At the r2SCAN level, substitutional As at a Si site of the coincidence interface joining Si-terminated CoSi₂(111) to body-centred cubic Ta(110) (most stable site, one solute atom per 1.22 nm², matched at 5:8 surface cells, rotated by 24.7°, Ta strained by 0.5% and -1.5%) (remark: an idealized interface, with no sites tried inside the Ta) shows a d_min(As-Co) at the As solute of 2.25 Å, a d_min(As-Ta) at the As solute of 2.51 Å, a d_min(As-Si) at the As solute of 2.69 Å, an As solute charge from Bader analysis of -0.73 e and a site volume of the As solute from Voronoi tessellation of 14.0 Å³.